PtAg (space group P-6m2, hexagonal), uniaxial [0001] strain of +2.25%; AM05; V/N: 15.9 A^3/atom
2H-SiGe; DFT (r2SCAN); V/N: 21.4 A^3/atom
Fe<sub>5</sub>Co<sub>3</sub> (space group Cmmm, orthorhombic), under biaxial strain of +0.75% in the (001) plane; SevenNet-0 (machine-learned potential) (remark: doubtful: it relaxed to a cell whose proportions differ from the given one's by over 8%); V/N: 11.4 A^3/atom
Hf2ZrTiO8 (space group P2/m), +0.5% uniaxial strain along [001]; DFT (PBEsol); V/N: 11.9 A^3/atom